Simulation summary

[r²SCAN] tetragonal SiO2 (P42/mnm), rutile-type, tension parallel to [001] (other stress components fully relaxed) (remark: past the first instability in r2SCAN): shortest Si-O distance (among the unstrained crystal's neighbours, at the highest stress) = 1.67 Å, longest Si-O distance (among the unstrained crystal's neighbours, at the highest stress) = 2.02 Å